Within r2SCAN meta-GGA, monoclinic Sr$_{2}$Y$_{3}$Sn$_{4}$ in P2$_{1}$/c is found to have a V$_{zz}$(Sr) of 2.87 ×10²¹ V/m², a Sr quadrupolar asymmetry parameter η$_{Q}$ of 0.22, a magnitude of C$_{Q}$(Sr) of 21.2 MHz and a highest-frequency Sr NQR line of 3.52 MHz. tetragonal Pt$_{6}$SnTe$_{2}$ in I4mm was studied in r2SCAN meta-GGA, where its avg. Im ε$_{inter}$ for λ from 800 to 2500 nm equals 40. monoclinic Na$_{2}$PuSe$_{3}$ in C2/m was studied in r2SCAN+rVV10, where its absolute value of the spin moment μ$_{S}$ at the Pu site (SOC included) equals 3.98 Bohr magnetons. tetragonal Cs$_{4}$H$_{2}$S in I-42d was studied in r2SCAN+rVV10, where its number of 5p electrons per cesium atom in filled states equals 6.0, its barycentre of the filled part of the Cs 5p band referenced to the valence band edge E$_{v}$ equals -8.51 eV, its number of 1s electrons per hydrogen atom in filled states equals 1.6, its barycentre of the filled part of the H 1s band referenced to the valence band edge E$_{v}$ equals -0.80 eV, its number of 3p electrons per sulfur atom in filled states equals 5.5 and its barycentre of the filled part of the S 3p band referenced to the valence band edge E$_{v}$ equals -0.29 eV. Within HSE06 hybrid DFT, monoclinic Ca$_{2}$ScSbO$_{6}$ in C2/m is found to have a computed smallest valence-to-conduction band separation at the same k-point of 5.53 eV, a computed electronic band gap E$_{g}$ with SOC included of 5.53 eV and a computed smallest direct gap including spin–orbit coupling (SOC) of 5.53 eV. BaSr3In3 in R-3m was studied in r2SCAN meta-GGA, where its 400–700 nm absorption cross section per volume of a sphere in water in the small-particle limit equals 30 μm²/μm³ and its 700–1350 nm absorption cross section per volume of a sphere in water in the small-particle limit equals 10 μm²/μm³. Within HSE06 hybrid DFT, monoclinic PbMgMn$_{2}$Cl$_{8}$ in P2/m is found to have a computed band gap of 4.70 eV. CoAuSe2 in P21/m was studied in r2SCAN meta-GGA, where its real part of the relative permittivity at 633 nm equals 16 and its optical dielectric constant (imaginary part, 633 nm) equals 16.